Simulation summary

compound	system	theory	remark	result
OH-terminated amorphous Ta2O5 (4.7 OH nm⁻²)	reaction Ru(tmm)(CO)3 → Ru(tmm)(CO)2* + CO (Ru(tmm)(CO)3 = tricarbonyl(trimethylenemethane)ruthenium) at a full inhibitor layer of aniline (bound by aniline + OH* → C6H6N* + H2O; 3.9 per nm²), A = 1.27 nm² per cell	ωB97M-V//r2SCAN+rVV10	not checked against measurements; from a constrained structure, not a true saddle; one patch of a glass that a learned potential made; the slab has a lower form	transition-state energy (relative to the separated reactants) 3.34 eV; activation barrier (from the adsorbed state) 3.97 eV; shift of the transition-state energy by the inhibitor (inhibited less uninhibited surface, each at its best site) 2.70 eV
hydrogenated amorphous silicon carbonitride (a-SiCN:H, 39 at.% H, Si36N22C28H54 cell)	reaction Si-C + HCl → Si-Cl + H-C of one molecule with one Si-C bond, lowest obtained in a survey of bonds of the same type	PBE0-D3(BJ) on r2SCAN+rVV10 geometries	barely checked against measurements; the glass is a bond-switching model; probably about 0.2 eV too low, to judge by coupled cluster on molecules; the molecule may have easier ways to react	transition-state energy (relative to the free gas and the empty glass) -0.05 eV
bare tungsten(110)	reaction Mo(CO)6 → Mo(CO)5* + CO* at a full inhibitor layer of butanal (bound by butanal → C4H7O* + ½ H2; 4.0 per nm²), A = 1.48 nm² per cell	r2SCAN+rVV10	not checked against measurements; from a constrained structure, not a true saddle; the inhibitors move aside, over an unknown barrier	transition-state energy (relative to the separated reactants) 0.70 eV; activation barrier (from the adsorbed state) 1.10 eV; shift of the transition-state energy by the inhibitor (inhibited less uninhibited surface, each at its best site) 6.30 eV
carbon-doped oxide (SiCOH) with one CH3 for every three Si (amorphous Si30C10O55H30 model)	reaction Si-O + H2O → Si-OH + H-O of one molecule with one Si-O bond, average of 3 typical bonds	r2SCAN+rVV10	barely checked against measurements; the glass is a bond-switching model; probably about 0.2 eV too low, to judge by coupled cluster on molecules; at some sites a higher saddle may lie on the way	transition-state energy (relative to the free gas and the empty glass) 1.38 eV; activation barrier (from the molecule's lowest state beside the bond) 1.80 eV
amorphous SiO2 with 4.1 OH per nm²	reaction [C4H9O3P]H* + HfCp(NMe2)3 → [C4H9O3P]Hf(C5H5)(NMe2)2* + HNMe2 (HfCp(NMe2)3 = (cyclopentadienyl)tris(dimethylamido)hafnium) at a full inhibitor layer of butylphosphonic acid (bound by BuPO3H2 + OH* → PC4H10O3* + H2O; 3.4 per nm²), 1.45 nm² cell	r2SCAN+rVV10	not checked against measurements; one patch of a glass that a learned potential made; the slab has a lower form; the top may be a constrained point on the way into the layer	transition-state energy (relative to the separated reactants) -0.44 eV
bare ruthenium(0001)	reaction [C6H17NSi2]H* + Hf(NMe2)4 → [C6H17NSi2]Hf(NMe2)3* + HNMe2 (Hf(NMe2)4 = tetrakis(dimethylamido)hafnium) at a full inhibitor layer of hexamethyldisilazane (bound by SiMe3(NHSiMe3) → Si2C6H18N* + ½ H2; 1.9 per nm²), A = 1.57 nm² per cell	optB88-vdW//r2SCAN+rVV10	not checked against measurements; other bonds change too	transition-state energy (relative to the separated reactants) -0.24 eV; activation barrier (from the adsorbed state) 0.59 eV; reaction energy (from the separated reactants to the adsorbed products) -1.10 eV; reaction energy (from the separated reactants to the separated products) -0.31 eV
amorphous Si3N4 with 4.3 NH2 and 4.3 NH per nm²	reaction N-H* + MoO2Cl2 → N-MoO2Cl* + HCl at a full inhibitor layer of 1,2-ethanedithiol (bound by ethanedithiol + NH2* → C2H5S2* + NH3; 3.4 per nm²), less one molecule per cell,, 1.16 nm² cell	optB88-vdW//r2SCAN+rVV10	not checked against measurements; an unconfirmed saddle; its edge-sharing tetrahedra may be unusually reactive; one patch of a glass that a learned potential made; the reference layer relaxed to a lower form; the slab has a lower form	transition-state energy (relative to the separated reactants) 0.12 eV; activation barrier (from the adsorbed state) 1.01 eV
bare TiN(100)	reaction Zr(NMe2)4 → C8H23N4Zr* + H* (by C-H scission, on the surface's metal atoms; Zr(NMe2)4 = tetrakis(dimethylamido)zirconium) at a full inhibitor layer of acetic acid (bound by AcOH → C2H3O2* + ½ H2; 5.6 per nm²), 1.78 nm² cell	optB88-vdW//r2SCAN+rVV10	not checked against measurements; from a constrained structure, not a true saddle	transition-state energy (relative to the separated reactants) 2.34 eV; shift of the transition-state energy by the inhibitor (inhibited less uninhibited surface, each at its best site) 4.33 eV
OH-terminated amorphous TiO2 (4.1 OH nm⁻²)	reaction O-[C3H9Si]* + MoCl5 → O-MoCl4* + [C3H9Si]Cl at a full inhibitor layer of (dimethylamino)trimethylsilane (bound by SiMe3(NMe2) + H* → SiC3H9* + C2H7N; 3.4 per nm²), less one molecule per cell,, A = 1.46 nm² per cell	HSE06-D3(BJ)//r2SCAN+rVV10	not checked against measurements; from a constrained structure, not a true saddle; one patch of a glass that a learned potential made; the true top may be higher	transition-state energy (relative to the separated reactants) -0.98 eV; activation barrier (from the adsorbed state) 0.08 eV
bare copper(111)	reaction Ru(dmbd)(CO)3 → Ru(dmbd)(CO)2* + CO* (Ru(dmbd)(CO)3 = tricarbonyl(2,3-dimethylbutadiene)ruthenium) at a full inhibitor layer of ethanol (bound by EtOH → C2H5O* + ½ H2; 4.7 per nm²), A = 1.48 nm² per cell	r2SCAN+rVV10	not checked against measurements; from a constrained structure, not a true saddle; the inhibitors move aside, over an unknown barrier	transition-state energy (relative to the separated reactants) 0.55 eV; activation barrier (from the adsorbed state) 1.03 eV
phosphorus-doped oxide (PSG) with 1 P per 8 Si (Si32P4O74 cell)	reaction P=O + H2O → P(OH)-OH of one molecule with one P=O bond, one reacting P=O bond (1.45 Å, chosen for a low TS), attacked P center bonded to 4 O in all, the bond's O to 1 P	r2SCAN on r2SCAN+rVV10 geometries	barely checked against measurements; the glass is a bond-switching model; probably about 0.2 eV too low, to judge by coupled cluster on molecules	transition-state energy (relative to the free gas and the empty glass) 0.90 eV; activation barrier (from the molecule's lowest state beside the bond) 1.28 eV
OH-terminated amorphous Al2O3 (7.2 OH nm⁻²)	reaction [C2H3O2]* + AlMe2(OiPr) → Me* + [C2H3O2]AlMe(OiPr)* (AlMe2(OiPr) = isopropoxodimethylaluminium) at a full inhibitor layer of acetic acid (bound by AcOH + OH* → C2H3O2* + H2O; 5.4 per nm²), less one molecule per cell,, A = 1.11 nm² per cell	HSE06-D3(BJ)//r2SCAN+rVV10	not checked against measurements; an unconfirmed saddle; one patch of a glass that a learned potential made; the reference layer relaxed to a lower form; the slab has a lower form	transition-state energy (relative to the separated reactants) 0.32 eV; activation barrier (from the adsorbed state) 1.94 eV
clean TiSi2(001) with the C54 structure	reaction RuO4 → Ru* + O* + O* + O* + O* (in which further bonds part too), A = 1.57 nm² per cell	rev-vdW-DF2//r2SCAN+rVV10	r2SCAN+rVV10 missed its lab check on barriers; a higher saddle may lie on the way; a lower path may exist; other bonds change too; the slab has a lower form	transition-state energy (relative to the separated reactants) -9.94 eV; largest barrier from a minimum on the path itself 0.04 eV
amorphous MoO3 with 4.1 × 10¹⁴ OH/cm² (model of Mo native oxide)	reaction [C2H3O2]* + HfCl4 → Cl* + [C2H3O2]HfCl3* at a full inhibitor layer of acetic acid (bound by AcOH + OH* → C2H3O2* + H2O; 4.1 per nm²), A = 1.46 nm² per cell	optB88-vdW//r2SCAN+rVV10	not checked against measurements; a lower path may exist; a structure isn't fully relaxed; from a constrained structure, not a true saddle; one patch of a glass that a learned potential made; other bonds change too; the reference layer relaxed to a lower form	transition-state energy (relative to the separated reactants) -0.43 eV; activation barrier (from the adsorbed state) 0.82 eV
fivefold site of ScF3(100)	ligand transfer F* + BCl3 → Cl* + BFCl2, which hands Cl to a top Sc atom (originally bonded to 5 F), surface area of 1.62 nm² per cell	HSE06-D3(BJ)//r2SCAN+rVV10	r2SCAN+rVV10 missed its lab check on barriers; a higher saddle may lie on the way; a lower path may exist; the saddle covers only a later part of the step	transition-state energy (relative to the separated reactants) -0.86 eV
OH-terminated amorphous HfO2 (6.7 OH nm⁻²)	reaction O-H* + HfCl4 → O-HfCl3* + HCl at a full inhibitor layer of iodoethane (bound by EtI → C2H5* + I*; 1.7 per nm²), A = 1.19 nm² per cell	r2SCAN+rVV10	not checked against measurements; one patch of a glass that a learned potential made	transition-state energy (relative to the separated reactants) -0.54 eV; activation barrier (from the adsorbed state) 1.20 eV; shift of the transition-state energy by the inhibitor (inhibited less uninhibited surface, each at its best site) 1.11 eV; reaction energy (from the separated reactants to the adsorbed products) -0.72 eV; reaction energy (from the separated reactants to the separated products) -0.54 eV
amorphous InGaZnO4 with 6.9 OH per nm²	reaction [C4H9S]* + Ru(EtCp)2 → EtCp* + [C4H9S]Ru(EtCp) (Ru(EtCp)2 = bis(ethylcyclopentadienyl)ruthenium) at a full inhibitor layer of butanethiol (bound by BuSH + OH* → C4H9S* + H2O; 5.2 per nm²), 1.16 nm² cell	r2SCAN+rVV10	not checked against measurements; from a constrained structure, not a true saddle; one patch of a glass that a learned potential made; the slab has a lower form	transition-state energy (relative to the separated reactants) 2.78 eV; activation barrier (from the adsorbed state) 3.48 eV
m-ZrO2(-111) hydroxylated with 4.5 bridging OH nm⁻²	reaction Zr(NMe2)4 → Zr(NMe2)3* + NMe2* (Zr(NMe2)4 = tetrakis(dimethylamido)zirconium) at a full inhibitor layer of (dimethylamino)trimethylsilane (bound by SiMe3(NMe2) + H* → SiC3H9* + C2H7N; 3.0 per nm²), A = 1.33 nm² per cell	rev-vdW-DF2//r2SCAN+rVV10	not checked against measurements; a higher saddle may lie on the way; from a constrained structure, not a true saddle	transition-state energy (relative to the separated reactants) 3.11 eV; activation barrier (from the adsorbed state) 3.75 eV; shift of the transition-state energy by the inhibitor (inhibited less uninhibited surface, each at its best site) 4.16 eV
Si36F8O68 model of FSG (SiOF) containing 7 atom % F	reaction Si-F + HF → Si-F + HF of one molecule with one Si-F bond, average of 3 typical bonds	PBE0-D3(BJ) on r2SCAN+rVV10 geometries	barely checked against measurements; the glass is a bond-switching model; probably about 0.2 eV too low, to judge by coupled cluster on molecules	transition-state energy (relative to the free gas and the empty glass) 1.30 eV; activation barrier (from the molecule's lowest state beside the bond) 1.64 eV
OSG (SiCOH) with one methyl group per Si atom (modeled as Si22C22O33H66)	reaction Si-O + NH3 → Si-NH2 + H-O of one molecule with one Si-O bond, lowest obtained in a survey of bonds of the same type	r2SCAN+rVV10	barely checked against measurements; the glass is a bond-switching model; probably about 0.2 eV too low, to judge by coupled cluster on molecules	transition-state energy (relative to the free gas and the empty glass) 0.93 eV
sp²-bonded amorphous BN	reaction B-N + HF → B-F + H-N of one molecule with one B-N bond, one bond chosen for a low-lying TS, d(B–N) = 1.46 Å, ∠B–N–B = 95° and 139° from this bond, 3 N on the attacked B, 3 B on the leaving N	rev-vdW-DF2 on r2SCAN+rVV10 geometries	barely checked against measurements; the glass is a bond-switching model; probably about 0.2 eV too low, to judge by coupled cluster on molecules; the highest of 2 saddles	transition-state energy (relative to the free gas and the empty glass) -0.53 eV
Si28B6P4O75 model of BPSG with three B and two P for every 14 Si	reaction Si-O + HF → Si-F + H-O of one molecule with one Si-O bond, one representative site, d(Si–O) = 1.61 Å, ∠Si–O–Si = 137°, attacked Si bound to 4 O, leaving O to 2 Si	rev-vdW-DF2 on r2SCAN+rVV10 geometries	barely checked against measurements; the glass is a bond-switching model; probably about 0.2 eV too low, to judge by coupled cluster on molecules; the highest of 2 saddles	transition-state energy (relative to the free gas and the empty glass) 0.92 eV; activation barrier (from the molecule's lowest state beside the bond) 1.08 eV
bare Mo(110)	reaction [C4H9S]* + SiH3(NiPr2) → NiPr2* + [C4H9S]SiH3 (SiH3(NiPr2) = (diisopropylamino)silane) at a full inhibitor layer of butanethiol (bound by BuSH → C4H9S* + ½ H2; 5.9 per nm²), less one molecule per cell,, 1.54 nm² cell	optB88-vdW//r2SCAN+rVV10	not checked against measurements; from a constrained structure, not a true saddle	transition-state energy (relative to the separated reactants) 3.63 eV; activation barrier (from the adsorbed state) 4.28 eV